orthorhombic TbNi4Si in Cmmm ((001) biaxial strain, ε = +0.5%) was studied in PET-OMat-S (machine-learned potential), where its strain energy equals 0.562 meV per atom and its average in-plane stress (σ<sub>xx</sub> + σ<sub>yy</sub>)/2 (tensile > 0) equals 1.279 GPa. NiO in R-3m (-2.4% biaxial strain in the (11-20) plane) was studied in MACE-MPA-0 (machine-learned potential), where its strain energy equals 13.31 meV per atom and its average in-plane stress (σ<sub>xx</sub> + σ<sub>yy</sub>)/2 (tensile > 0) equals -9.308 GPa. SnSi<sub>5</sub> in P3m1, trigonal (+2.4% biaxial strain in (0001), no Poisson relaxation) was studied in GFN1-xTB (tight binding), where its strain energy equals 13.29 meV per atom and its average in-plane stress (σ<sub>xx</sub> + σ<sub>yy</sub>)/2 (tensile > 0) equals 3.495 GPa. trigonal Te in P3<sub>1</sub>21, trigonal (under uniaxial strain of +2.4% in the [1-100] direction, other dimensions fixed) was studied in DFT-PBEsol, where its strain energy equals 2.284 meV per atom and its σ (uniaxial, tension positive) equals 1.135 GPa. SnGe<sub>3</sub>Se<sub>3</sub>Te in Pm, monoclinic (under biaxial strain of -1.5% in the (001) plane) was studied in rev-vdW-DF2 (remark: doubtful), where its strain energy equals 2.911 meV per atom. C in Fd-3m (+3% biaxial strain in the (110) plane) was studied in DFT-r2SCAN, where its strain energy equals 37.37 meV per atom and its average in-plane stress (σ<sub>xx</sub> + σ<sub>yy</sub>)/2 (tensile > 0) equals 33.55 GPa. HfCoNiSi2 in I-4m2 (+1.5% biaxial strain in the (100) plane) was studied in PET-OMat-S (machine-learned potential), where its strain energy equals 4.816 meV per atom and its average in-plane stress (σ<sub>xx</sub> + σ<sub>yy</sub>)/2 (tensile > 0) equals 3.784 GPa. In<sub>6</sub>Se<sub>7</sub> in P2<sub>1</sub>/m, monoclinic (uniaxially strained by +2% along [100]) was studied in PET-OMAD-S (machine-learned potential), where its strain energy equals 1.402 meV per atom and its σ (uniaxial, tension positive) equals 0.888 GPa. Li<sub>2</sub>CuSb in F-43m, cubic (under biaxial strain of +1% in the (001) plane) was studied in PET-MAD-S 1.6+D3(BJ) (machine-learned potential), where its strain energy equals 0.628 meV per atom and its average in-plane stress (σ<sub>xx</sub> + σ<sub>yy</sub>)/2 (tensile > 0) equals 0.691 GPa. Al3P2As in P3m1 (-0.75% uniaxial strain along [1-100]) was studied in DFT-PBE, where its strain energy equals 0.450 meV per atom and its σ (uniaxial, tension positive) equals -0.882 GPa. Co<sub>9</sub>Cu<sub>5</sub> in P3m1, trigonal (under biaxial strain of -1.6% in the (0001) plane) was studied in MEAM (force field), where its strain energy equals 6.298 meV per atom and its average in-plane stress (σ<sub>xx</sub> + σ<sub>yy</sub>)/2 (tensile > 0) equals -5.732 GPa. K2NiF4-type La<sub>2</sub>CoO<sub>4</sub> (under uniaxial strain of +2% in the [100] direction, other dimensions fixed) was studied in PET-OMat-S (machine-learned potential), where its strain energy equals 2.957 meV per atom and its σ (uniaxial, tension positive) equals 3.363 GPa. Within PET-MAD-S 1.6 (machine-learned potential), RbCdGeAs<sub>2</sub> in P-1, triclinic (uniaxially strained by -1.2% along [100]) is found to have a strain energy of 0.382 meV per atom and a σ (uniaxial, tension positive) of -0.370 GPa. Ti<sub>5</sub>C<sub>2</sub>N<sub>3</sub> in I4/mmm, tetragonal (uniaxially strained by +3% along [001]) was studied in PET-OMat-S (machine-learned potential), where its strain energy equals 11.18 meV per atom and its σ (uniaxial, tension positive) equals 11.47 GPa. Al<sub>2</sub>PAs in P3m1, trigonal (+1.5% biaxial strain in (0001), no Poisson relaxation) was studied in DFT-PBEsol, where its strain energy equals 5.610 meV per atom and its average in-plane stress (σ<sub>xx</sub> + σ<sub>yy</sub>)/2 (tensile > 0) equals 2.746 GPa. Ga<sub>6</sub>P<sub>5</sub>As in P3m1, trigonal (under biaxial strain of -1% in the (0001) plane) was studied in GFN1-xTB (tight binding), where its strain energy equals 2.229 meV per atom and its average in-plane stress (σ<sub>xx</sub> + σ<sub>yy</sub>)/2 (tensile > 0) equals -1.605 GPa. Within SevenNet-l3i5 (machine-learned potential), LiAgCl<sub>2</sub> in R-3m, rhombohedral (uniaxially strained by -0.8% along [1-100]) is found to have a strain energy of 0.118 meV per atom and a σ (uniaxial, tension positive) of -0.239 GPa. CdHg2ZnS4 in Amm2 (+1.5% biaxial strain in the (100) plane) was studied in DFT-PBEsol, where its strain energy equals 3.073 meV per atom and its average in-plane stress (σ<sub>xx</sub> + σ<sub>yy</sub>)/2 (tensile > 0) equals 1.484 GPa. B1 MgO (uniaxially strained by +0.75% along [110]) was studied in rigid-ion Morse (force field), where its strain energy equals 0.420 meV per atom and its σ (uniaxial, tension positive) equals 1.873 GPa. Within MACE-MPA-0 (machine-learned potential), Mg<sub>2</sub>SnGeO<sub>6</sub> in Cm, monoclinic (+1.6% biaxial strain in (100), no Poisson relaxation) is found to have a strain energy of 5.178 meV per atom and an average in-plane stress (σ<sub>xx</sub> + σ<sub>yy</sub>)/2 (tensile > 0) of 4.079 GPa. Within PET-OMAD-S (machine-learned potential), Hf<sub>3</sub>Ti<sub>2</sub>N<sub>5</sub> in C2/m, monoclinic (under biaxial strain of +1.5% in the (100) plane) is found to have a strain energy of 6.926 meV per atom and an average in-plane stress (σ<sub>xx</sub> + σ<sub>yy</sub>)/2 (tensile > 0) of 6.719 GPa. BaSrTi2O6 in Fm-3m (-2.4% biaxial strain in the (001) plane) was studied in MACE-MPA-0 (machine-learned potential), where its strain energy equals 16.28 meV per atom and its average in-plane stress (σ<sub>xx</sub> + σ<sub>yy</sub>)/2 (tensile > 0) equals -8.979 GPa. Cu3PTe4 in I-42m (+1% biaxial strain in the (100) plane) was studied in MACE-MPA-0 (machine-learned potential), where its strain energy equals 0.910 meV per atom and its average in-plane stress (σ<sub>xx</sub> + σ<sub>yy</sub>)/2 (tensile > 0) equals 0.551 GPa. rock-salt SnTe in Fm-3m, cubic (under biaxial strain of +0.75% in the (0001) plane) was studied in PET-OMat-S (machine-learned potential), where its strain energy equals 0.229 meV per atom and its average in-plane stress (σ<sub>xx</sub> + σ<sub>yy</sub>)/2 (tensile > 0) equals 0.229 GPa.